Relaxed structures from a DFT study of AlH3(N(CH3)3) adsorbed on Al-terminated Al3Ta(110) precovered with 7.2 CH3 per nm²

They can include metastable forms and reference structures, such as a clean host or a free molecule. Learned potentials proposed many of the starting structures, and made any amorphous part.

A slab (Al66C10H30Ta18), relaxed in rev-vdW-DF2 with the first 48 atoms held:
124
Lattice="10.8783 0 0 -2.7196 12.8247 0 0 0 25" pbc="T T F"
Al 1.36 2.138 6
Al 4.079 2.138 6
Al 6.799 2.138 6
Al 9.518 2.138 6
Al -1.36 6.412 6
Al 1.36 6.412 6
Al 4.079 6.412 6
Al 6.799 6.412 6
Al -1.36 10.687 6
Al 1.36 10.687 6
Al 4.079 10.687 6
Al 6.799 10.687 6
Al 0 0 7.36
Ta 2.72 0 7.36
Al 5.439 0 7.36
Ta 8.159 0 7.36
Ta 0 4.275 7.36
Al 2.72 4.275 7.36
Ta 5.439 4.275 7.36
Al 8.159 4.275 7.36
Al 0 8.55 7.36
Ta 2.72 8.55 7.36
Al 5.439 8.55 7.36
Ta 8.159 8.55 7.36
Al 1.36 2.138 8.72
Al 4.079 2.138 8.72
Al 6.799 2.138 8.72
Al 9.518 2.138 8.72
Al -1.36 6.412 8.72
Al 1.36 6.412 8.72
Al 4.079 6.412 8.72
Al 6.799 6.412 8.72
Al -1.36 10.687 8.72
Al 1.36 10.687 8.72
Al 4.079 10.687 8.72
Al 6.799 10.687 8.72
Ta 0 0 10.079
Al 2.72 0 10.079
Ta 5.439 0 10.079
Al 8.159 0 10.079
Al 0 4.275 10.079
Ta 2.72 4.275 10.079
Al 5.439 4.275 10.079
Ta 8.159 4.275 10.079
Ta 0 8.55 10.079
Al 2.72 8.55 10.079
Ta 5.439 8.55 10.079
Al 8.159 8.55 10.079
Al 1.35 10.676 11.331
Al 1.385 2.137 11.389
Al 4.082 2.152 11.392
Al 1.337 6.424 11.446
Al 6.804 6.441 11.402
Al 6.802 2.13 11.473
Al 9.543 2.118 11.467
Al 4.098 6.436 11.452
Al 9.498 6.382 11.498
Al -1.367 10.658 11.468
Al 4.064 10.701 11.472
Al 6.797 10.687 11.466
Ta 8.162 0.009 12.707
Ta 0.057 4.231 12.687
Ta 5.453 4.281 12.713
Ta 2.688 8.555 12.711
Ta 0.026 12.789 12.717
Ta 8.124 8.536 12.844
Al 2.748 4.401 12.946
Al 5.378 8.662 12.95
Al 0.031 0.015 12.992
Al 5.457 0.025 13.002
Al 8.191 4.102 12.987
Al -0.035 8.451 12.999
Al 1.375 10.659 13.895
Al 1.46 2.197 14.046
Al 4.066 2.219 14.043
Al 6.818 6.306 13.995
Al 1.395 6.436 14.243
Al 6.794 2.027 14.325
Al 9.6 2.097 14.322
Al -1.25 6.041 14.305
Al 4.122 6.371 14.282
Al -1.306 10.653 14.27
Al 4.033 10.741 14.305
Al 6.768 10.891 14.254
H 7.914 8.641 15.084
C 7.185 7.803 15.315
H 6.258 8.289 15.64
C 2.735 2.405 15.804
H 3.647 1.951 16.245
H 2.654 3.431 16.195
C 9.222 5.615 16.227
C 1.19 6.997 16.177
H 7.659 7.31 16.173
C -0.747 10.426 16.2
C 6.973 11.136 16.244
H 1.952 1.775 16.276
C 6.47 1.869 16.308
C 9.853 2.088 16.322
C 4.355 6.307 16.284
H 0.262 7.561 16.344
H 0.261 9.991 16.303
C 3.7 10.651 16.292
H 8.256 5.102 16.365
H 2.03 7.663 16.417
H 5.59 1.234 16.515
H -0.864 4.901 16.502
H 5.327 5.863 16.55
H 2.689 10.286 16.533
H 7.866 11.735 16.473
H -0.067 2.534 16.632
H 6.099 11.71 16.582
H 9.792 1.07 16.734
H 3.572 5.672 16.728
H -1.438 9.761 16.743
H -0.731 11.403 16.71
H 7.321 1.383 16.805
H 9.066 2.694 16.794
H 6.299 2.85 16.781
H 4.283 7.3 16.756
H 4.412 9.951 16.761
H 7.028 10.208 16.831
H 3.83 11.636 16.766
H 1.202 6.144 16.873
H 9.276 6.457 16.932

A slab (Al66C10H30Ta18), relaxed in rev-vdW-DF2 with the first 48 atoms held:
124
Lattice="10.8783 0 0 -2.7196 12.8247 0 0 0 25" pbc="T T F"
Al 1.36 2.138 6
Al 4.079 2.138 6
Al 6.799 2.138 6
Al 9.518 2.138 6
Al -1.36 6.412 6
Al 1.36 6.412 6
Al 4.079 6.412 6
Al 6.799 6.412 6
Al -1.36 10.687 6
Al 1.36 10.687 6
Al 4.079 10.687 6
Al 6.799 10.687 6
Al 0 0 7.36
Ta 2.72 0 7.36
Al 5.439 0 7.36
Ta 8.159 0 7.36
Ta 0 4.275 7.36
Al 2.72 4.275 7.36
Ta 5.439 4.275 7.36
Al 8.159 4.275 7.36
Al 0 8.55 7.36
Ta 2.72 8.55 7.36
Al 5.439 8.55 7.36
Ta 8.159 8.55 7.36
Al 1.36 2.138 8.72
Al 4.079 2.138 8.72
Al 6.799 2.138 8.72
Al 9.518 2.138 8.72
Al -1.36 6.412 8.72
Al 1.36 6.412 8.72
Al 4.079 6.412 8.72
Al 6.799 6.412 8.72
Al -1.36 10.687 8.72
Al 1.36 10.687 8.72
Al 4.079 10.687 8.72
Al 6.799 10.687 8.72
Ta 0 0 10.079
Al 2.72 0 10.079
Ta 5.439 0 10.079
Al 8.159 0 10.079
Al 0 4.275 10.079
Ta 2.72 4.275 10.079
Al 5.439 4.275 10.079
Ta 8.159 4.275 10.079
Ta 0 8.55 10.079
Al 2.72 8.55 10.079
Ta 5.439 8.55 10.079
Al 8.159 8.55 10.079
Al 1.352 10.683 11.333
Al 1.366 2.119 11.397
Al 9.536 2.117 11.376
Al 1.355 6.415 11.442
Al 6.801 6.447 11.407
Al 6.818 2.146 11.473
Al 4.082 2.153 11.477
Al 4.098 6.432 11.465
Al 9.498 6.39 11.464
Al -1.35 10.646 11.472
Al 4.061 10.713 11.469
Al 6.797 10.678 11.452
Ta 8.187 0.018 12.695
Ta 0.038 4.248 12.694
Ta 5.471 4.3 12.721
Ta 2.692 8.569 12.709
Ta 0.016 12.812 12.729
Ta 8.134 8.54 12.858
Al -2.686 12.729 12.896
Al 5.467 0.104 13.04
Al 8.198 4.185 12.951
Al 2.739 4.317 13.03
Al -0.023 8.484 12.998
Al 5.38 8.659 12.95
Al 1.38 10.699 13.892
Al 9.611 2.062 14.023
Al 6.801 6.328 14.01
Al 1.346 2.067 14.066
Al -1.264 6.179 14.227
Al 1.409 6.477 14.233
Al 6.884 2.104 14.317
Al 4.08 2.225 14.292
Al 4.115 6.37 14.285
Al -1.288 10.685 14.294
Al 4.035 10.752 14.29
Al 6.766 10.882 14.256
H 7.922 8.662 15.101
C 7.217 7.806 15.341
H 6.286 8.277 15.682
C 0.075 1.88 15.805
C 9.242 5.535 16.107
H 0.112 0.863 16.219
H 10.031 2.368 16.19
H 8.277 5.009 16.192
C 1.179 6.952 16.186
H 7.713 7.315 16.188
C -0.786 10.381 16.226
C 6.915 11.163 16.248
C 7.051 2.122 16.325
H 0.845 2.498 16.31
C 3.706 2.499 16.258
H -0.84 4.8 16.304
C 4.363 6.345 16.287
H 0.204 9.901 16.315
C 3.654 10.743 16.271
H 2.84 3.163 16.416
H 0.241 7.493 16.375
H 2.008 7.625 16.449
H 2.621 10.445 16.513
H 7.882 11.594 16.537
H 6.131 11.888 16.514
H 5.345 5.929 16.561
H 6.293 1.443 16.747
H 8.029 1.751 16.672
H 4.562 2.993 16.738
H 3.598 5.693 16.737
H 4.267 7.343 16.743
H 3.837 11.734 16.714
H 3.51 1.546 16.776
H 6.888 3.121 16.757
H -1.504 9.732 16.753
H 4.318 10.018 16.769
H -0.726 11.343 16.761
H 1.21 6.075 16.85
H 9.296 6.299 16.897
H 6.766 10.256 16.852

A slab (Al66C10H30Ta18), relaxed in rev-vdW-DF2 with the first 48 atoms held:
124
Lattice="10.8783 0 0 -2.7196 12.8247 0 0 0 25" pbc="T T F"
Al 1.36 2.138 6
Al 4.079 2.138 6
Al 6.799 2.138 6
Al 9.518 2.138 6
Al -1.36 6.412 6
Al 1.36 6.412 6
Al 4.079 6.412 6
Al 6.799 6.412 6
Al -1.36 10.687 6
Al 1.36 10.687 6
Al 4.079 10.687 6
Al 6.799 10.687 6
Al 0 0 7.36
Ta 2.72 0 7.36
Al 5.439 0 7.36
Ta 8.159 0 7.36
Ta 0 4.275 7.36
Al 2.72 4.275 7.36
Ta 5.439 4.275 7.36
Al 8.159 4.275 7.36
Al 0 8.55 7.36
Ta 2.72 8.55 7.36
Al 5.439 8.55 7.36
Ta 8.159 8.55 7.36
Al 1.36 2.138 8.72
Al 4.079 2.138 8.72
Al 6.799 2.138 8.72
Al 9.518 2.138 8.72
Al -1.36 6.412 8.72
Al 1.36 6.412 8.72
Al 4.079 6.412 8.72
Al 6.799 6.412 8.72
Al -1.36 10.687 8.72
Al 1.36 10.687 8.72
Al 4.079 10.687 8.72
Al 6.799 10.687 8.72
Ta 0 0 10.079
Al 2.72 0 10.079
Ta 5.439 0 10.079
Al 8.159 0 10.079
Al 0 4.275 10.079
Ta 2.72 4.275 10.079
Al 5.439 4.275 10.079
Ta 8.159 4.275 10.079
Ta 0 8.55 10.079
Al 2.72 8.55 10.079
Ta 5.439 8.55 10.079
Al 8.159 8.55 10.079
Al 1.37 2.126 11.332
Al 1.348 10.682 11.331
Al 1.355 6.418 11.449
Al 6.809 6.445 11.401
Al 6.813 2.144 11.46
Al 9.544 2.107 11.461
Al 4.075 2.158 11.472
Al 4.1 6.437 11.458
Al 9.505 6.383 11.483
Al -1.364 10.649 11.471
Al 4.054 10.711 11.47
Al 6.793 10.679 11.461
Ta 8.155 0.008 12.702
Ta 0.066 4.219 12.701
Ta 5.476 4.307 12.71
Ta 2.689 8.569 12.708
Ta 0.004 12.81 12.724
Ta 8.133 8.53 12.848
Al 5.377 8.669 12.944
Al -2.71 12.778 12.93
Al 5.447 0.094 13.043
Al 8.213 4.132 12.958
Al 2.77 4.347 13.007
Al -0.028 8.465 13
Al 1.405 2.131 13.908
Al 1.366 10.689 13.891
Al 6.826 6.304 14.001
Al 1.414 6.459 14.236
Al 9.586 2.009 14.289
Al 6.831 2.124 14.284
Al 4.075 2.215 14.273
Al -1.243 6.097 14.275
Al 4.128 6.372 14.28
Al -1.309 10.663 14.277
Al 4.019 10.757 14.292
Al 6.753 10.901 14.268
H 7.915 8.656 15.071
C 7.198 7.81 15.306
H 6.267 8.287 15.635
C 10.193 1.766 16.2
C 3.552 2.316 16.222
C 9.226 5.598 16.18
C 1.193 6.982 16.178
H 7.682 7.324 16.164
C -0.781 10.421 16.209
H 0.29 1.253 16.277
C 6.858 2.43 16.276
H 8.261 5.082 16.302
C 4.374 6.338 16.279
H 0.222 9.973 16.314
C 3.63 10.73 16.272
C 6.921 11.1 16.264
H 2.469 2.427 16.402
H -0.859 4.873 16.425
H 0.26 7.534 16.356
H 2.028 7.653 16.426
H 6.205 3.278 16.528
H 2.601 10.414 16.508
H 7.823 11.67 16.525
H 5.354 5.916 16.554
H 6.056 11.69 16.596
H 3.862 1.378 16.712
H 7.86 2.651 16.662
H 10.294 2.739 16.707
H 4.051 3.16 16.72
H 3.603 5.689 16.723
H 4.283 7.333 16.741
H -1.483 9.763 16.747
H -0.755 11.398 16.72
H 3.792 11.724 16.718
H 9.473 1.149 16.757
H 6.484 1.536 16.803
H 4.304 10.016 16.773
H 6.937 10.158 16.829
H 1.217 6.116 16.857
H 9.285 6.413 16.915

A slab (Al66C10H30Ta18), relaxed in rev-vdW-DF2 with the first 48 atoms held:
124
Lattice="10.8783 0 0 -2.7196 12.8247 0 0 0 25" pbc="T T F"
Al 1.36 2.138 6
Al 4.079 2.138 6
Al 6.799 2.138 6
Al 9.518 2.138 6
Al -1.36 6.412 6
Al 1.36 6.412 6
Al 4.079 6.412 6
Al 6.799 6.412 6
Al -1.36 10.687 6
Al 1.36 10.687 6
Al 4.079 10.687 6
Al 6.799 10.687 6
Al 0 0 7.36
Ta 2.72 0 7.36
Al 5.439 0 7.36
Ta 8.159 0 7.36
Ta 0 4.275 7.36
Al 2.72 4.275 7.36
Ta 5.439 4.275 7.36
Al 8.159 4.275 7.36
Al 0 8.55 7.36
Ta 2.72 8.55 7.36
Al 5.439 8.55 7.36
Ta 8.159 8.55 7.36
Al 1.36 2.138 8.72
Al 4.079 2.138 8.72
Al 6.799 2.138 8.72
Al 9.518 2.138 8.72
Al -1.36 6.412 8.72
Al 1.36 6.412 8.72
Al 4.079 6.412 8.72
Al 6.799 6.412 8.72
Al -1.36 10.687 8.72
Al 1.36 10.687 8.72
Al 4.079 10.687 8.72
Al 6.799 10.687 8.72
Ta 0 0 10.079
Al 2.72 0 10.079
Ta 5.439 0 10.079
Al 8.159 0 10.079
Al 0 4.275 10.079
Ta 2.72 4.275 10.079
Al 5.439 4.275 10.079
Ta 8.159 4.275 10.079
Ta 0 8.55 10.079
Al 2.72 8.55 10.079
Ta 5.439 8.55 10.079
Al 8.159 8.55 10.079
Al 1.35 10.677 11.331
Al 1.379 2.134 11.378
Al 4.076 2.156 11.405
Al 1.341 6.42 11.448
Al 4.1 6.438 11.449
Al 6.806 6.444 11.4
Al 6.805 2.137 11.472
Al 9.545 2.112 11.467
Al 9.502 6.38 11.493
Al -1.366 10.654 11.467
Al 4.06 10.705 11.475
Al 6.795 10.685 11.467
Ta 8.158 0.011 12.71
Ta 0.062 4.22 12.698
Ta 5.457 4.297 12.702
Ta 2.689 8.553 12.71
Ta 0.021 12.791 12.716
Ta 8.128 8.532 12.846
Al 2.755 4.398 12.949
Al 5.378 8.666 12.948
Al 5.456 0.049 13.044
Al 8.198 4.109 12.976
Al -0.032 8.455 13
Al -2.69 12.815 12.966
Al 1.378 10.665 13.89
Al 1.466 2.186 14.028
Al 6.819 6.302 13.994
Al 4.069 2.218 14.065
Al 1.399 6.444 14.247
Al 9.591 2.04 14.309
Al 6.786 2.1 14.325
Al -1.249 6.065 14.29
Al 4.124 6.372 14.278
Al -1.304 10.652 14.269
Al 4.028 10.742 14.306
Al 6.762 10.898 14.263
H 7.908 8.644 15.079
C 7.184 7.801 15.31
H 6.255 8.284 15.635
C 2.848 2.41 15.82
H 1.882 2.015 16.201
H 2.951 3.434 16.209
C 9.22 5.606 16.205
C 1.19 6.994 16.183
H 7.66 7.312 16.169
C -0.752 10.427 16.2
H 3.564 1.744 16.342
C 9.98 1.793 16.273
C 6.619 2.288 16.327
H 8.254 5.092 16.336
C 4.36 6.308 16.28
H 0.256 9.989 16.304
C 3.687 10.652 16.293
C 6.952 11.107 16.258
H -0.034 1.126 16.428
H 0.263 7.559 16.352
H 2.031 7.658 16.428
H -0.865 4.887 16.463
H 5.324 5.846 16.547
H 2.676 10.288 16.53
H 7.862 11.665 16.514
H 5.699 2.821 16.611
H 6.097 11.71 16.593
H 7.462 2.863 16.739
H 3.566 5.691 16.73
H 4.308 7.303 16.748
H -1.445 9.765 16.745
H -0.733 11.405 16.71
H 6.616 1.301 16.818
H 9.132 1.313 16.781
H 10.191 2.75 16.773
H 4.399 9.958 16.77
H 6.958 10.165 16.825
H 3.813 11.641 16.763
H 1.2 6.138 16.875
H 9.278 6.434 16.927

A slab (Al67C13H42NTa18), relaxed in rev-vdW-DF2 with the first 48 atoms held:
141
Lattice="10.8783 0 0 -2.7196 12.8247 0 0 0 30" pbc="T T F"
Al 1.36 2.138 6
Al 4.079 2.138 6
Al 6.799 2.138 6
Al 9.518 2.138 6
Al -1.36 6.412 6
Al 1.36 6.412 6
Al 4.079 6.412 6
Al 6.799 6.412 6
Al -1.36 10.687 6
Al 1.36 10.687 6
Al 4.079 10.687 6
Al 6.799 10.687 6
Al 0 0 7.36
Ta 2.72 0 7.36
Al 5.439 0 7.36
Ta 8.159 0 7.36
Ta 0 4.275 7.36
Al 2.72 4.275 7.36
Ta 5.439 4.275 7.36
Al 8.159 4.275 7.36
Al 0 8.55 7.36
Ta 2.72 8.55 7.36
Al 5.439 8.55 7.36
Ta 8.159 8.55 7.36
Al 1.36 2.138 8.72
Al 4.079 2.138 8.72
Al 6.799 2.138 8.72
Al 9.518 2.138 8.72
Al -1.36 6.412 8.72
Al 1.36 6.412 8.72
Al 4.079 6.412 8.72
Al 6.799 6.412 8.72
Al -1.36 10.687 8.72
Al 1.36 10.687 8.72
Al 4.079 10.687 8.72
Al 6.799 10.687 8.72
Ta 0 0 10.079
Al 2.72 0 10.079
Ta 5.439 0 10.079
Al 8.159 0 10.079
Al 0 4.275 10.079
Ta 2.72 4.275 10.079
Al 5.439 4.275 10.079
Ta 8.159 4.275 10.079
Ta 0 8.55 10.079
Al 2.72 8.55 10.079
Ta 5.439 8.55 10.079
Al 8.159 8.55 10.079
Al 4.074 2.139 11.375
Al 9.495 2.152 11.443
Al 4.088 6.415 11.38
Al -1.36 10.663 11.394
Al 1.349 10.666 11.449
Al 4.091 10.678 11.443
Al 1.358 2.145 11.462
Al 6.778 2.135 11.456
Al 1.37 6.404 11.467
Al 6.802 6.431 11.456
Al 9.511 6.409 11.451
Al 6.823 10.713 11.476
Ta 8.131 0.017 12.663
Ta -0.008 4.267 12.706
Ta 2.744 8.54 12.705
Ta -0.009 12.822 12.702
Ta 8.191 8.566 12.809
Al 8.166 4.223 12.923
Ta 5.444 4.28 12.917
Al 0.054 8.472 12.916
Al 10.851 0.121 12.955
Al 2.672 4.27 12.998
Al 5.464 8.701 12.974
Al 2.706 12.676 12.956
Al 4.004 2.04 14.008
Al 4.003 6.487 14.011
Al -1.361 10.796 13.987
Al 6.763 1.86 14.205
Al 9.479 2.187 14.245
Al 9.52 6.206 14.216
Al 6.759 6.587 14.194
Al 1.321 2.119 14.293
Al 1.336 6.452 14.297
Al 4.039 10.644 14.279
Al 1.33 10.681 14.281
Al 6.699 11.01 14.269
H 6.054 4.215 14.751
H 8.46 8.445 15.006
C -1.729 9.299 15.294
Al 4.507 4.261 15.603
H -0.796 8.821 15.618
H 3.81 2.75 15.739
H 3.746 5.731 15.755
H 5.311 0.721 16.133
C 6.246 1.3 16.079
C 6.236 7.127 16.074
H 5.257 7.623 16.149
C 9.141 2.542 16.208
C 9.133 5.939 16.183
H 8.641 9.741 16.159
C 7.096 11.448 16.196
C 1.341 1.791 16.288
H 8.24 5.317 16.331
C 1.323 6.778 16.297
C 4.163 10.239 16.258
C 1.015 10.843 16.273
H 8.078 11.926 16.334
H 7.064 0.631 16.39
H 8.213 3.108 16.369
H 6.986 7.85 16.433
H 3.35 9.541 16.503
H 5.113 9.76 16.525
H 0.026 11.28 16.485
H 6.324 12.19 16.458
H 0.488 1.175 16.605
H 2.263 1.256 16.562
H 9.964 3.163 16.585
H -0.895 5.37 16.581
H 2.245 7.31 16.578
H 0.471 7.398 16.614
H 1.771 11.512 16.711
H 9.091 1.619 16.803
H 6.191 2.111 16.811
H 6.245 6.284 16.774
H 9.021 6.862 16.769
H 1.085 9.873 16.79
H 1.287 2.737 16.853
H 1.266 5.834 16.862
H 7.012 10.617 16.913
H 4.052 11.139 16.882
N 4.805 4.253 17.826
H 4.557 2.138 18.006
H 3.041 3.075 18.02
H 6.732 3.348 18.046
H 3.065 5.463 18.036
H 4.6 6.369 18.031
H 6.739 5.13 18.085
C 4.083 3.061 18.358
C 6.186 4.234 18.386
C 4.108 5.453 18.372
H 4.108 3.088 19.46
H 6.127 4.212 19.488
H 4.134 5.411 19.474

A slab (Al67C13H42NTa18), relaxed in rev-vdW-DF2 with the first 48 atoms held:
141
Lattice="10.8783 0 0 -2.7196 12.8247 0 0 0 30" pbc="T T F"
Al 1.36 2.138 6
Al 4.079 2.138 6
Al 6.799 2.138 6
Al 9.518 2.138 6
Al -1.36 6.412 6
Al 1.36 6.412 6
Al 4.079 6.412 6
Al 6.799 6.412 6
Al -1.36 10.687 6
Al 1.36 10.687 6
Al 4.079 10.687 6
Al 6.799 10.687 6
Al 0 0 7.36
Ta 2.72 0 7.36
Al 5.439 0 7.36
Ta 8.159 0 7.36
Ta 0 4.275 7.36
Al 2.72 4.275 7.36
Ta 5.439 4.275 7.36
Al 8.159 4.275 7.36
Al 0 8.55 7.36
Ta 2.72 8.55 7.36
Al 5.439 8.55 7.36
Ta 8.159 8.55 7.36
Al 1.36 2.138 8.72
Al 4.079 2.138 8.72
Al 6.799 2.138 8.72
Al 9.518 2.138 8.72
Al -1.36 6.412 8.72
Al 1.36 6.412 8.72
Al 4.079 6.412 8.72
Al 6.799 6.412 8.72
Al -1.36 10.687 8.72
Al 1.36 10.687 8.72
Al 4.079 10.687 8.72
Al 6.799 10.687 8.72
Ta 0 0 10.079
Al 2.72 0 10.079
Ta 5.439 0 10.079
Al 8.159 0 10.079
Al 0 4.275 10.079
Ta 2.72 4.275 10.079
Al 5.439 4.275 10.079
Ta 8.159 4.275 10.079
Ta 0 8.55 10.079
Al 2.72 8.55 10.079
Ta 5.439 8.55 10.079
Al 8.159 8.55 10.079
Al 1.39 2.141 11.446
Al 4.092 2.148 11.37
Al 9.526 2.122 11.444
Al 4.073 6.418 11.378
Al 9.495 6.386 11.447
Al 1.336 10.696 11.387
Al 4.081 10.682 11.439
Al 6.845 10.701 11.441
Al 6.799 2.119 11.451
Al 1.351 6.402 11.463
Al 6.792 6.402 11.471
Al -1.341 10.71 11.628
Ta -0.004 4.244 12.705
Ta 2.69 8.549 12.717
Ta 8.145 8.515 12.707
Ta 5.476 12.803 12.689
Ta 2.806 0.078 12.754
Al 0.031 0.096 12.949
Al 8.17 4.189 12.934
Ta 5.457 4.287 12.918
Al 5.414 8.697 12.95
Al 2.782 12.713 12.901
Al 2.685 4.306 12.973
Al -0.015 8.447 12.955
Al 4.073 2.132 14.003
Al 3.991 6.517 14.013
Al 1.331 10.616 13.976
Al 6.809 1.879 14.199
Al 9.497 6.193 14.217
Al 6.768 6.682 14.22
Al 6.921 10.731 14.169
Al 1.346 2.17 14.285
Al 9.506 2.176 14.264
Al 1.324 6.412 14.296
Al 4.081 10.707 14.294
H 6.1 4.458 14.733
H -0.4 12.631 14.822
Al 8.961 8.989 15.083
C 0.141 11.69 15.166
Al 4.551 4.295 15.592
H -0.689 11.106 15.581
H 3.806 2.805 15.738
H 3.854 5.801 15.757
C 6.212 1.277 16.044
H 0.753 12.057 16.008
H 5.253 0.735 16.069
C 9.067 5.676 16.133
C 6.29 7.174 16.125
C 7.197 11.207 16.124
H 8.165 5.046 16.157
H 5.415 7.842 16.177
C 1.392 1.827 16.284
C 9.178 2.33 16.257
C 1.317 6.499 16.317
C 3.811 10.518 16.289
H 8.18 11.662 16.322
H 6.445 11.991 16.303
H 6.99 0.564 16.356
H -0.969 5.038 16.433
H 8.234 2.842 16.481
H 3.738 9.44 16.513
H 0.597 1.134 16.597
H 2.354 1.385 16.582
H 7.134 7.723 16.577
H 2.862 10.979 16.613
H 9.152 1.34 16.738
H 9.98 2.922 16.714
H 1.416 5.479 16.727
H 0.395 6.923 16.732
H 2.162 7.114 16.664
H 6.173 2.071 16.798
H 1.249 2.767 16.843
H 6.101 6.317 16.778
H 8.951 6.472 16.878
H -0.128 9.012 16.936
C -1.223 9.125 16.936
H 7.026 10.404 16.859
H 4.614 10.951 16.902
H -1.463 10.1 17.383
H -1.637 8.349 17.597
N 4.843 4.258 17.826
H 4.58 2.144 17.99
H 3.073 3.095 18.042
H 6.76 3.331 18.018
H 6.793 5.112 18.034
H 3.109 5.47 18.079
H 4.645 6.375 18.067
C 4.121 3.067 18.359
C 6.233 4.229 18.36
C 4.157 5.453 18.399
H 4.168 3.083 19.461
H 6.197 4.217 19.463
H 4.201 5.395 19.5

A slab (Al67C13H42NTa18), relaxed in rev-vdW-DF2 with the first 48 atoms held:
141
Lattice="10.8783 0 0 -2.7196 12.8247 0 0 0 30" pbc="T T F"
Al 1.36 2.138 6
Al 4.079 2.138 6
Al 6.799 2.138 6
Al 9.518 2.138 6
Al -1.36 6.412 6
Al 1.36 6.412 6
Al 4.079 6.412 6
Al 6.799 6.412 6
Al -1.36 10.687 6
Al 1.36 10.687 6
Al 4.079 10.687 6
Al 6.799 10.687 6
Al 0 0 7.36
Ta 2.72 0 7.36
Al 5.439 0 7.36
Ta 8.159 0 7.36
Ta 0 4.275 7.36
Al 2.72 4.275 7.36
Ta 5.439 4.275 7.36
Al 8.159 4.275 7.36
Al 0 8.55 7.36
Ta 2.72 8.55 7.36
Al 5.439 8.55 7.36
Ta 8.159 8.55 7.36
Al 1.36 2.138 8.72
Al 4.079 2.138 8.72
Al 6.799 2.138 8.72
Al 9.518 2.138 8.72
Al -1.36 6.412 8.72
Al 1.36 6.412 8.72
Al 4.079 6.412 8.72
Al 6.799 6.412 8.72
Al -1.36 10.687 8.72
Al 1.36 10.687 8.72
Al 4.079 10.687 8.72
Al 6.799 10.687 8.72
Ta 0 0 10.079
Al 2.72 0 10.079
Ta 5.439 0 10.079
Al 8.159 0 10.079
Al 0 4.275 10.079
Ta 2.72 4.275 10.079
Al 5.439 4.275 10.079
Ta 8.159 4.275 10.079
Ta 0 8.55 10.079
Al 2.72 8.55 10.079
Ta 5.439 8.55 10.079
Al 8.159 8.55 10.079
Al 4.069 2.139 11.374
Al 9.513 2.166 11.394
Al 4.068 6.406 11.377
Al 6.782 6.427 11.44
Al -1.337 10.671 11.443
Al 4.085 10.677 11.438
Al 6.818 10.7 11.435
Al 1.347 2.126 11.479
Al 6.802 2.139 11.455
Al -1.36 6.413 11.453
Al 1.357 6.394 11.483
Al 1.371 10.678 11.45
Ta 2.729 8.53 12.708
Ta 8.155 8.565 12.68
Ta 0.036 12.806 12.686
Ta 5.461 12.816 12.684
Ta -0.036 4.271 12.876
Ta 5.44 4.263 12.912
Al 8.133 4.376 12.898
Al 5.449 8.671 12.917
Al -2.67 12.725 12.942
Al 2.766 12.696 12.948
Al 2.67 4.235 13.019
Al 0.01 8.557 12.983
Al 4.083 1.993 14.002
Al 9.519 1.994 13.969
Al 4.012 6.483 13.999
Al 6.803 1.921 14.205
Al 6.754 6.65 14.171
Al 6.809 10.747 14.235
Al 1.436 1.883 14.268
Al 1.335 6.518 14.321
Al 9.45 6.542 14.257
Al -1.353 10.563 14.255
Al 4.081 10.579 14.281
Al 1.369 10.743 14.261
H 6.014 4.28 14.758
H -0.325 4.262 15.166
C 9.824 3.419 15.357
H 8.881 3.899 15.637
Al 4.49 4.201 15.609
H 3.713 5.654 15.74
H 3.881 2.642 15.75
C 6.16 7.109 16.051
C 7.063 11.46 16.115
C 1.555 11.553 16.113
C 6.893 1.631 16.193
H 10.25 2.912 16.231
H 5.154 7.536 16.16
C -1.105 10.027 16.188
C 4.266 10.127 16.242
H 7.975 12.067 16.19
H 2.418 12.233 16.154
H 7.167 0.57 16.307
C 1.339 1.714 16.277
C 9.187 6.317 16.259
C 1.411 6.828 16.318
H -0.206 9.413 16.336
H 6.204 12.118 16.31
H 0.646 12.154 16.261
H 6.873 7.876 16.391
H -1.98 9.411 16.441
H 8.275 5.757 16.503
H 3.439 9.441 16.483
H 5.211 9.626 16.476
H 2.223 1.135 16.59
H 0.448 1.17 16.624
H 2.382 7.281 16.569
H 0.626 7.528 16.638
H 5.954 1.777 16.742
H 7.691 2.224 16.665
H -0.855 5.783 16.723
H 6.244 6.255 16.733
H 9.103 7.31 16.724
H 1.361 2.689 16.789
H 1.287 5.904 16.906
H 7.103 10.688 16.897
H 1.639 10.824 16.931
H -1.06 10.874 16.885
H 4.186 11.01 16.893
N 4.776 4.202 17.828
H 4.526 2.086 18.014
H 3.014 3.027 18.041
H 6.725 5.057 18.033
H 3.042 5.422 18.036
H 4.583 6.318 18.029
H 6.674 3.27 18.063
C 4.059 3.013 18.368
C 6.161 4.183 18.376
C 4.085 5.405 18.372
H 4.095 3.038 19.47
H 6.112 4.21 19.478
H 4.112 5.366 19.475
